Calculated properties

1. bare, unpassivated (100) TiN, surface Ti atom (bonded to 5 N, and to Cl of the adsorbate; level with the adsorbate-free surface's top heavy atom; one of 2 alike) beside the adsorbed product of the step MoO2Cl2 → MoO2Cl* + Cl*, adsorbate coverage of 0.86 per nm²: PBEsol ΔSCF on r2SCAN+rVV10 geometries (remark: its lab check passed, but had no case like this; the product may have lower forms) Ti 2p3/2 CLS relative to the substrate component 0.24 eV
2. alpha-quartz SiO2 in #154, complex of a substitutional magnesium impurity at the silicon site and a substitutional carbon impurity at the silicon site, charge -1, spin 1/2, about C1 symmetry, nucleus: O with 1 Si at 1.66 Å, with the most spin: HSE06 Fermi contact hyperfine coupling a_iso of ¹⁷O -39.4 MHz, b(¹⁷O) in A∥ = a + 2b -135 MHz, ¹⁷O quadrupole coupling constant -15.6 MHz, EFG asymmetry (Vxx − Vyy)/Vzz 0.47, integrated spin magnetization in the atom's Voronoi volume 0.927 electrons, s-orbital spin population in the atom's PAW sphere 0.012 electrons
3. c-BP, substitutional indium impurity at the boron site: DD-RSH-CAM (remark: a further charge may be stable) only stable charge state q 0.00 e
4. bare Ru(0001), tetrakis(ethylmethylamido)hafnium adsorbed on a full inhibitor layer of ethanol (bound by EtOH → C2H5O* + ½ H2; 5.7 per nm²), 1.57 nm² cell: r2SCAN+rVV10 minimum molecule–inhibitor H–H distance 2.08 Å, height of the precursor's Hf relative to the undisturbed layer's topmost non-H atom 3.8 Å, total Bader charge of the adsorbed molecule 0.01 e